DFT results

1. tetragonal CaO2Zn in P-4m2, no. 115, -0.75% biaxial strain in the (001) plane: MACE-MPA-0+D3(BJ) (machine-learned potential) lowest optical phonon at the zone centre (negative if imaginary) 185.4 cm⁻¹
2. cubic CdS in F-43m, no. 216, +3% biaxial strain in the (111) plane, other dimensions held: PBE lowest optical phonon at the zone centre (negative if imaginary) 189.7 cm⁻¹
3. tetragonal BiHf2KO6 in P4/mmm, no. 123: SevenNet-0 (machine-learned potential) lowest optical phonon at the zone centre (negative if imaginary) -153.5 cm⁻¹
4. trigonal GeSi3 in P3m1, no. 156, +3% biaxial strain in the (0001) plane: PBE lowest optical phonon at the zone centre (negative if imaginary) 85.18 cm⁻¹
5. tetragonal K2NbO6Ta in P4/mmm, no. 123, +4.5% uniaxial strain along [100]: PBEsol lowest optical phonon at the zone centre (negative if imaginary) -344.0 cm⁻¹
6. cubic O3W, -1.6% uniaxial strain along [001]: WC lowest optical phonon at the zone centre (negative if imaginary) -270.8 cm⁻¹
7. hexagonal B2Ta in P63/mmc, no. 194: SevenNet-0 (machine-learned potential) lowest optical phonon at the zone centre (negative if imaginary) 51.17 cm⁻¹
8. tetragonal Al5CuNi3Ru in P4mm, no. 99: SevenNet-0 (machine-learned potential) lowest optical phonon at the zone centre (negative if imaginary) 54.46 cm⁻¹